First-principles data

Calculations on rhombohedral NiCdF6 (No. 148) with DFT-r2SCAN yield a theoretical widest DOS gap near the Fermi level EF of 2.025 eV and a theoretical energy gap between occupied and unoccupied states of 2.025 eV.